DFT results

Hf2SnS6 [C2/m] / PET-OMAD-S+D3(BJ) (machine-learned potential) (remark: without LO-TO splitting) / top optical phonon 338 cm⁻¹
Sc2VN3 [P-3m1] / PET-MAD-S 1.6 (machine-learned potential) (remark: without LO-TO splitting) / top optical phonon 663 cm⁻¹
AuCuSn8 [C222] / PET-MAD-S 1.6 (machine-learned potential) (remark: without LO-TO splitting) / top optical phonon 152 cm⁻¹
VW2Ge2Si4 [Fmmm] / PBE (remark: without LO-TO splitting) / top optical phonon 401 cm⁻¹
InAl4Sb5 [R3m] / PBE (remark: without LO-TO splitting) / top optical phonon 315 cm⁻¹
MgScGaO4 [R3m] / SevenNet-0 (machine-learned potential) (remark: without LO-TO splitting) / top optical phonon 642 cm⁻¹
CoPt2Ni2 [Imm2] / EAM (force field) (remark: without LO-TO splitting) / top optical phonon 270 cm⁻¹
SnBiSbTe4 [R3m] / LDA (remark: without LO-TO splitting) / top optical phonon 160 cm⁻¹
SnSi2Ge3 [Pmn21] / PBE (remark: without LO-TO splitting) / top optical phonon 444 cm⁻¹
HfTiSi4 [Amm2] / PET-OMAD-S (machine-learned potential) (remark: without LO-TO splitting) / top optical phonon 446 cm⁻¹
In3Al2P2As3 [R3m] / SevenNet-l3i5+D3(BJ) (machine-learned potential) (remark: without LO-TO splitting) / top optical phonon 433 cm⁻¹
Pd2Ni5 [C2/m] / PET-OMat-S (machine-learned potential) (remark: without LO-TO splitting) / top optical phonon 247 cm⁻¹
InGaAlAs3 [Imm2] / PBEsol (remark: without LO-TO splitting) / top optical phonon 359 cm⁻¹
MnFe2Ni3 [P2/m] / MEAM (force field) (remark: without LO-TO splitting) / top optical phonon 274 cm⁻¹
Cd2AsCl [P3m1] / MACE-MPA-0+D3(BJ) (machine-learned potential) (remark: doubtful: it relaxed to a cell whose proportions differ from the given one's by over 8%; without LO-TO splitting) / top optical phonon 209 cm⁻¹
InGaAlN3 [P3m1] / PET-OMat-S (machine-learned potential) (remark: without LO-TO splitting) / top optical phonon 725 cm⁻¹